DFT results

Q: What does r²SCAN give for Nd2ScRhO6 (space group P21/c)?
A: The me* at 4° from the ab-plane normal is 0.80 m₀, the electron effective mass at 4° from the a axis is 1.5 m₀ and the electron effective mass along b is 1.5 m₀.

Q: What does r²SCAN+U+rVV10 give for MgMnCl6 (space group C2)?
A: The effective mass of electrons at an angle of 9° to [101] is 1.3 m₀, the electron effective mass along b is 3.6 m₀ and the effective mass of electrons at an angle of 9° to [10−1] is 10 m₀.

Q: What does r²SCAN+U+rVV10 give for BaV2Cl6 (space group P-31m)?
A: The in-plane (ab) electron effective mass is 3.7 m₀ and the electron effective mass me* along the c direction is 2.1 m₀.

Task: estimate the r²SCAN result for Sr4PdIr2O9 (space group P1).
Answer: electron effective mass along [100] 4.6 m₀

Task: estimate the r²SCAN result for TlHg2PdF8 (space group P-1).
Answer: electron effective mass at 27° from the normal to the ac plane 6.2 m₀, effective mass of electrons at an angle of 3° to [1−11] 10 m₀ and effective mass of electrons at an angle of 24° to [10−1] 23 m₀

Q: What does r²SCAN+U give for CsSrMoF6 (space group Imma)?
A: The electron effective mass along [100] is 0.57 m₀, the electron effective mass me* along the c direction is 3.4 m₀ and the electron effective mass along b is 5.8 m₀.

Q: What does r²SCAN+rVV10 give for Tl2ZnI4 (space group P2_1)?
A: The me* at 16° from the ab-plane normal is 0.60 m₀, the electron effective mass along b is 0.85 m₀ and the electron effective mass at 16° from the a axis is 0.92 m₀.

Task: estimate the r²SCAN result for SrO2 (space group C2/c).
Answer: electron effective mass at 11° from the a axis 0.42 m₀, electron effective mass along b 2.2 m₀ and me* at 11° from the ab-plane normal 4.7 m₀

Task: estimate the r²SCAN+U+rVV10 result for K3AgMnCl6 (space group R-3c).
Answer: in-plane (ab) electron effective mass 0.51 m₀ and electron effective mass me* along the c direction 0.45 m₀

Task: estimate the r²SCAN+rVV10 result for K3Dy3PaS8 (space group R-3m).
Answer: in-plane (ab) electron effective mass 0.83 m₀ and electron effective mass me* along the c direction 0.89 m₀

Task: estimate the r²SCAN+rVV10 result for Na2Ga2Te3 (space group C2/m).
Answer: electron effective mass at 3° from the a axis 0.30 m₀, me* at 3° from the ab-plane normal 0.54 m₀ and electron effective mass along b 0.81 m₀

Task: estimate the r²SCAN+rVV10 result for C12H9BrN4O (space group P-1).
Answer: effective mass of electrons at an angle of 27° to [10−1] 4.7 m₀, effective mass of electrons at an angle of 20° to [1−11] 5.0 m₀ and effective mass of electrons at an angle of 23° to [111] 12 m₀

Q: What does r²SCAN give for NaBaP3O9 (space group P2_12_12_1)?
A: The electron effective mass along b is 0.50 m₀, the electron effective mass me* along the c direction is 0.53 m₀ and the electron effective mass along [100] is 0.53 m₀.

Task: estimate the r²SCAN+rVV10 result for BaGa2ZrCl8 (space group P2/m).
Answer: electron effective mass along b 2.4 m₀, electron effective mass along [100] 3.4 m₀ and out-of-plane (⊥ ab) electron effective mass m* 15 m₀

Task: estimate the r²SCAN+rVV10 result for CsAg2IBr2 (space group P2_1/m).
Answer: effective mass of electrons at an angle of 2° to [10−1] 0.36 m₀, effective mass of electrons at an angle of 5° to [101] 0.43 m₀ and electron effective mass along b 0.46 m₀

Task: estimate the r²SCAN+rVV10 result for MgBi (space group P212121).
Answer: electron effective mass along [100] 0.061 m₀, electron effective mass along b 0.11 m₀ and electron effective mass me* along the c direction 0.13 m₀